ZrMoNbN3 [No. 156] by PBEsol → lowest ω_opt(Γ) (< 0 if imaginary) 123.7 1/cm
ordered Bi2Te2.25S0.75 [No. 6] by vdW-DF2 → orientationally averaged effective hole mass (harmonic average) 0.393 m_e, energy of mixing ΔE_mix (reference states: Bi2S3 and Bi2Te3, both in space group Pnma) 19.70 meV per atom